Calculated properties

| Formula | Space group | Case | Method | Remark | Result |
|---|---|---|---|---|---|
| B substituting for Ta in amorphous Ta36Si14N50 | - | mean over sites | PBEsol on r²SCAN geometries | not checked against measurements; a learned potential made the glass; only 1 site gave a value; sites were chosen for an easy hop of the host's atom | barrier to hop into a neighbouring Ta vacancy 0.67 eV |
| CoSi | P213 | B on Si's site | DFT-r2SCAN | not checked against measurements | formation energy relative to that of B's most stable site (extreme Co-rich limit, where a native defect costs no energy) 0.00 eV; formation energy relative to that of B's most stable site (extreme Si-rich limit, where a native defect costs no energy) 0.00 eV; formation energy relative to that of B's most stable site (chemical potentials midway between their two extremes) 0.00 eV |
| substitutional Cu impurity at a lattice site 4.6 Å beneath the (100) surface of W | - | - | rev-vdW-DF2 | this method missed its lab check on pure metals | substitution energy (Cu taken from solid Cu, W returned to solid W) 1.65 eV |
| Al3Ta(101) | I4/mmm | outer planes as cut: Ta/Al/Al/Al at depths of 0.0/0.9/1.8/2.6 Å, axes: 3.8 × 3.8 × 8.6 Å | rev-vdW-DF2 | not checked against measurements | surface energy (at mid-range chemical potentials) 3.59 J/m²; surface energy (Al-poor limit) 3.35 J/m²; surface energy (Al-rich limit) 3.83 J/m² |